First-principles data

bixbyite In2O3 in Ia-3, Cu on In's site, on the In site with 6 O neighbours at a mean 2.18 Å, net spin 2 μB at charge 0 and 1 μB at charge -1, in a metastable form at charge -1 by DFT-HSE06 => (0/1−) acceptor level above the valence band 1.74 eV, (0/1−) acceptor level below the conduction band 0.86 eV
CuAu-I GaAlAs₂, Fe_Ga defect, ordered alloy by DD-RSH-CAM (remark: less sure for a partly filled d or f shell; this method missed its lab check) => (0/1−) acceptor level above the valence band 0.58 eV, (0/1−) acceptor level below the conduction band 1.45 eV
α-AlF3 in R-3c, interstitial Ru by r2SCAN with HSE06 band edges (remark: a lower state may be missing; less sure for a partly filled d or f shell; the host's gap may be too narrow) => (1+/0) donor level above the valence band 8.01 eV, (1+/0) donor level below the conduction band 2.50 eV, (0/1−) acceptor level above the valence band 8.45 eV, (0/1−) acceptor level below the conduction band 2.07 eV, (1−/2−) double acceptor level above the valence band 9.88 eV, (1−/2−) double acceptor level below the conduction band 0.64 eV
wurtzite GaN in P6₃mc, No. 186, Cu_Ga defect, total magnetic moment 2 μB for q = 0 and 1 μB for q = -1 by DD-r2SCAN => (0/1−) acceptor level above the valence band 1.26 eV, (0/1−) acceptor level below the conduction band 2.43 eV
2V_S (adjacent, same sublayer) in free-standing monolayer 1T-PtS₂ by r2SCAN+rVV10 (remark: such values missed their lab check) => (1−/2−) double acceptor level above the valence band 2.66 eV, (1−/2−) double acceptor level below the conduction band -0.60 eV, ε(-1/-2) − E_vac -4.02 eV
m-HfO₂, La_Hf–Hᵢ center, spin magnetic moments of 1 and 0 μB in charge states +1 and 0, respectively, metastable in charge state 0 by HISS (remark: this method missed its lab check) => (1+/0) donor level above the valence band 0.99 eV, (1+/0) donor level below the conduction band 5.59 eV
β-Si₃N₄ in P6₃/m, No. 176, Rhᵢ defect, total magnetic moment 1 μB for q = 0 and 0 μB for q = -1 by HISS (remark: this method missed its lab check) => (0/1−) acceptor level above the valence band 4.80 eV, (0/1−) acceptor level below the conduction band 1.83 eV
4H-SiC in P6₃mc, No. 186, Ti_Si–V_C center, hk configuration, C(h) and Si(k) sites, total magnetic moment 1 μ_B for q = -1 and 0 μ_B for q = -2 by DFT-r2SCAN (remark: this method missed its lab check) => (1−/2−) double acceptor level above the valence band 2.10 eV, (1−/2−) double acceptor level below the conduction band 0.51 eV
3R-MoS2 in R3m, Y on Mo's site by DD-RSH-CAM (remark: a charge may not be stable; this method missed its lab check) => (2−/3−) triple acceptor level above the valence band 1.18 eV, (2−/3−) triple acceptor level below the conduction band 0.21 eV
rutile MgF2 in P42/mnm, Si on F's site by r2SCAN with HSE06 band edges (remark: the host's gap may be too narrow) => (1+/0) donor level above the valence band 7.07 eV, (1+/0) donor level below the conduction band 2.40 eV, (0/1−) acceptor level above the valence band 7.73 eV, (0/1−) acceptor level below the conduction band 1.74 eV, (1−/2−) double acceptor level above the valence band 8.37 eV, (1−/2−) double acceptor level below the conduction band 1.10 eV
diamond cubic Si in Fd3̄m, No. 227, Tcᵢ defect, total magnetic moment 0 μB for q = +1 and 1 μB for q = 0 by DFT-r2SCAN (remark: this method missed its lab check) => (1+/0) donor level above the valence band 0.37 eV, (1+/0) donor level below the conduction band 0.41 eV
m-ZrO₂, Fᵢ defect, spin magnetic moments of 1 and 0 μB in charge states 0 and -1, respectively, metastable in charge state 0 by DFT-HSE06 => (0/1−) acceptor level above the valence band 1.22 eV, (0/1−) acceptor level below the conduction band 4.07 eV
zinc-blende InP in F4̄3m, No. 216, Ga_P defect, total magnetic moment 1 μB for q = -1 and 0 μB for q = -2 by DFT-HSE06 => (1−/2−) double acceptor level above the valence band 1.09 eV, (1−/2−) double acceptor level below the conduction band 0.26 eV
ZnInGaO₄ in R3m, No. 160, Re_Zn defect by r2SCAN with HSE06 band edges (remark: spin-orbit coupling matters here, and is left out; less sure for a partly filled d or f shell; a charge may not be stable; an unsure finite-size correction; the carriers may be the host's own; the host's gap may be too narrow) => (5+/4+) transition level above the valence band 0.16 eV, (5+/4+) transition level below the conduction band 2.87 eV
an extra Y atom in amorphous SiO2, mean over cells' lowest sites by r2SCAN+rVV10 on r2SCAN geometries (remark: not checked against measurements; a learned potential made the glass; charge or spin leaves the guest in some cells) => (3+/2+) triple donor level above the valence band 2.17 eV, (2+/1+) double donor level above the valence band 2.19 eV
freestanding 1T-HfSe₂ monolayer with one Cl adatom by r2SCAN+rVV10 (remark: depends on the cell's size; one charge is never the lowest in HSE06 (negative U); such values missed their lab check) => (1+/0) donor level above the valence band -0.04 eV, (1+/0) donor level below the conduction band 0.99 eV, ε(+1/0) − E_vac -5.94 eV
wurtzite AlN, W_Al defect, lowest-energy structure taken separately for each charge by DFT-r2SCAN (remark: not checked against measurements) => (2+/1+) double donor level above the valence band 1.76 eV, pressure derivative of the (+2/+1) level position above the valence-band maximum -2 meV/GPa, pressure derivative of the (+2/+1) level depth below the conduction-band minimum 44 meV/GPa
2H-MoSe₂, Ru_Mo defect by G0W0@r2SCAN + r2SCAN+rVV10 relaxation energies (remark: less sure for a partly filled d or f shell; not converged with the cell's size; not checked against measurements) => (1+/0) donor level above the valence band 0.55 eV, (0/1−) acceptor level above the valence band 1.19 eV
V_Mo–V_Te divacancy in free-standing monolayer 2H-MoTe₂ by DFT-HSE06 (remark: such values missed their lab check) => (1+/0) donor level above the valence band 0.19 eV, (1+/0) donor level below the conduction band 1.38 eV, ε(+1/0) − E_vac -5.02 eV, (0/1−) acceptor level above the valence band 0.76 eV, (0/1−) acceptor level below the conduction band 0.81 eV, ε(0/-1) − E_vac -4.46 eV
O_i defect in amorphous In-Ga-Zn oxide, cation ratio In:Ga:Zn = 1:3:2, site that forms a peroxide in charge state 0, with one O bonded to Ga at 1.96 Å and Zn at 2.13 Å and the other to Ga at 1.94 and 2.19 Å by DFT-HSE06 (remark: a learned potential made the glass; not checked against measurements, and a related check on crystals missed; one site in one model) => (0/2−) transition level above the valence band 1.66 eV
O2 on Se's site in free-standing monolayer 1T-ZrSe2 by dielectric-dependent range-separated hybrid r2SCAN (remark: depends on the cell's size; the same atoms are lower as another defect; one charge is never the lowest in HSE06 (negative U); such values missed their lab check) => (0/1−) acceptor level above the valence band 1.15 eV, (0/1−) acceptor level below the conduction band 0.67 eV, ε(0/-1) − E_vac -5.34 eV
Ti_W with an adjacent Se vacancy in freestanding single-layer 2H-WSe₂ by r2SCAN+rVV10 (remark: such values missed their lab check) => (1−/2−) double acceptor level above the valence band 1.45 eV, (1−/2−) double acceptor level below the conduction band 0.25 eV, ε(-1/-2) − E_vac -3.90 eV
Al adatom on free-standing monolayer h-BN by DFT-HSE06 (remark: such values missed their lab check) => (1+/0) donor level above the valence band 2.49 eV, ε(+1/0) − E_vac -4.08 eV, (0/1−) acceptor level above the valence band 5.40 eV, ε(0/-1) − E_vac -1.17 eV
diamond (C), Cu_C defect, total magnetic moment 2 μB for q = +1 and 3 μB for q = 0 by HISS (remark: the spin is unsure; this method missed its lab check) => (1+/0) donor level above the valence band 0.98 eV, (1+/0) donor level below the conduction band 5.03 eV